{"compound": "decomposition of adsorbed Ru(cyclo[C(CHCH3)CHCHCHCHCH])(1,3-cyclohexadiene) to adsorbed Ru(1,3-cyclohexadiene) and adsorbed cyclo[C(CHCH3)CHCHCHCHCH] on the (10-11) surface of ruthenium", "system": "chd: 1,3-cyclohexadiene", "method": "rev-vdW-DF2", "remark": "this method missed its lab check; no saddle, and the path may rise further", "proposed-path barrier height above the adsorbed initial state [eV]": 0.29}
{"compound": "splitting of Al(CH3)F2* into co-products AlF2* and CH3* on the (110) face of molybdenum", "method": "r2SCAN+rVV10//rev-vdW-DF2", "remark": "the same calculation in rev-vdW-DF2 missed its lab check; no saddle, as the path falls straight to the products", "proposed-path barrier height above the adsorbed initial state [eV]": 0.02, "highest energy on the proposed pathway, relative to the vapour-phase reactant [eV]": -2.13}